First-principles data

[r2SCAN+rVV10] tBuNH2 adsorbed on bare TiN(100), coverage 0.86 per nm², intact: adsorbate net charge from Bader analysis = 0.00 e, ΔΦ = -0.67 eV